Calculated properties

Calculations on pentakis(dimethylamido)tantalum adsorbed on a full inhibitor layer of bis(dimethylamino)dimethylsilane (bound by SiMe2(NMe2)2 + H* → SiC4H12N* + C2H7N; 2.1 per nm²) on amorphous SiO2 with 4.1 OH per nm² (1.45 nm² cell, gas at 10 Pa) with transition-state theory on r2SCAN+rVV10 (remark: not checked against measurements; one patch of a glass that a learned potential made; the slab has a lower form; with estimated vibrations) yield a log10 θ_mol,eq (fractional, non-reactive) at 250 °C of -8.8.

Calculations on the reaction O-H* + HfI4 → O-HfI3* + HI at a full inhibitor layer of (dimethylamino)trimethylsilane (bound by SiMe3(NMe2) + H* → SiC3H9* + C2H7N; 2.5 per nm²), less one molecule per cell, on a-HfO2 with a surface OH coverage of 6.7 per nm² (1.19 nm² surface unit cell) with rev-vdW-DF2//r2SCAN+rVV10 (remark: not checked against measurements; one patch of a glass that a learned potential made) yield a reaction energy to the adsorbed products, relative to the separated reactants of -1.61 eV and a ΔE_rxn (separated reactants → separated products) of -1.22 eV.

With DFT-HSE06, we obtain for missing O atom with N added, near the boundary of amorphous Al2O3 on amorphous InGa3Zn2O8 (within non-crystalline InGa3Zn2O8, 0.3 Å from interface no. 1) (remark: one site in one model; this method missed its lab check) an isotropic HFCC (14N) of the atom with the largest spin population, charge state +3 of 23.0 MHz.

Calculations on nitrogen at the oxygen position neighboring hydrogen in an interstitial position (N_O–H_i) in α-Al2O3 in R-3c (charge +1, C1 symmetry, atom: the defect's H, with 1 N as neighbours) with DFT-r2SCAN yield a largest wavenumber from the one-atom partial Hessian (rest of the lattice frozen) of 3202 cm^-1, a middle principal Einstein frequency of the atom with the rest of the lattice held fixed of 1119 cm^-1 and an Einstein wavenumber along the softest principal axis (all other atoms fixed) of 598 cm^-1.